First-principles data

## NbSiAs [P4/nmm]
DFT-r2SCAN results
superconducting Tc (mu* = 0.10): 0.00 K
superconducting Tc (mu* = 0.16): 0.00 K

## GaTi4N3 [P6_3/mmc]
DFT-r2SCAN results
superconducting Tc (mu* = 0.10): 0.00 K
superconducting Tc (mu* = 0.16): 0.00 K